DFT results

compound & space group & case & theory & VBM depth below vacuum [eV] \\
\hline
YOF & P21/c & (100) surface, ending in F over Y, from the bulk band edges & HSE06 & 8.0 \\